Calculated properties

Formula & Symmetry & System & Method & Remark & Result \\
\hline
VMnSe₃ & P2₁/m, no. 11 & +1.5% (001) biaxial strain & r²SCAN+rVV10 & - & largest Mn–ligand distance in the first coordination shell 2.599 Å; relative change in the (001) interplanar spacing -0.767 % \\
MnAgNaTe₂ & Cm, no. 8 & P = 1.5 GPa & r²SCAN & - & largest Mn–ligand distance in the first coordination shell 3.116 Å; ΔV/V -4.570 % \\
Ir₂MnTa & Pmmm, no. 47 & P = 8 GPa & GGA-PBEsol & not the ground state & largest Mn–ligand distance in the first coordination shell 2.716 Å; ΔV/V -2.631 % \\
NaMnO2 & P2/c & +0.75% uniaxial strain along [001] & GGA-PBEsol & - & largest Mn–ligand distance in the first coordination shell 1.919 Å; mean transverse strain ε_trans -0.152 % \\
MnNi2 & C2/m & +1.5% uniaxial strain along [010] & r²SCAN & - & largest Mn–ligand distance in the first coordination shell 2.567 Å \\
Pb₃SnMn₂ & Fmm2, no. 42 & +1.2% (001) biaxial strain & GGA-PBEsol & - & largest Mn–ligand distance in the first coordination shell 2.936 Å; relative change in the (001) interplanar spacing -0.601 % \\
NbMn2Te6 & C2/m & -1.6% biaxial strain in the (010) plane & rVV10 & - & largest Mn–ligand distance in the first coordination shell 2.726 Å; relative change in the (010) interplanar spacing 0.558 % \\
MnB₄ & Immm, no. 71 & +1% (001) biaxial strain & GGA-PBEsol & - & largest Mn–ligand distance in the first coordination shell 2.195 Å; relative change in the (001) interplanar spacing -0.156 % \\
NiMnZr₈ & C2/m, no. 12 & [010] axis strained uniaxially by +0.75% & r²SCAN & - & largest Mn–ligand distance in the first coordination shell 2.839 Å; mean transverse strain ε_trans -0.232 % \\
MnAl6 & Cmcm & -0.75% uniaxial strain along [001] & r²SCAN & - & largest Mn–ligand distance in the first coordination shell 2.618 Å; mean transverse strain ε_trans 0.190 % \\
Ni₂Co₃Mn₃ & Immm, no. 71 & +1% (100) biaxial strain & GGA-PBEsol & - & largest Mn–ligand distance in the first coordination shell 2.880 Å; relative change in the (100) interplanar spacing -1.433 % \\
MnB & Cmcm, no. 63 & - & GGA-PBEsol & - & largest Mn–ligand distance in the first coordination shell 2.172 Å \\